First-principles data

Crystal	Space group	Theory	Remark	Result
MgMn₆Se₅Te₂	R3m	r2SCAN	not the ground state	mass per unit volume 4.290 g/cc; mean nearest-neighbour distance 2.601 angstrom; unit-cell edge length a 4.285 angstrom; c 73.33 angstrom; Mn-site bond length averaged over the 4 nearest neighbours 2.615 angstrom
Ta₂CuAl₃	R-3m	r2SCAN	-	mass per unit volume 9.438 g/cc; mean nearest-neighbour distance 2.612 angstrom; unit-cell edge length a 5.097 angstrom; c 11.88 angstrom; Cu-site bond length averaged over the 6 nearest neighbours 2.467 angstrom
Sr₄Mg₄SiGe₃	Pm	r2SCAN	-	mass per unit volume 3.742 g/cc; mean nearest-neighbour distance 2.950 angstrom; unit-cell edge length a 7.834 angstrom; b-axis length 4.611 angstrom; c 8.521 angstrom; conventional-cell β 90.12 degrees
ordered Sr₀.₅Ba₀.₅O₂	C2/m	r2SCAN	-	mass per unit volume 5.244 g/cc; mean nearest-neighbour distance 1.867 angstrom; unit-cell edge length a 7.740 angstrom; b-axis length 3.655 angstrom; c 7.370 angstrom; conventional-cell β 118.6 degrees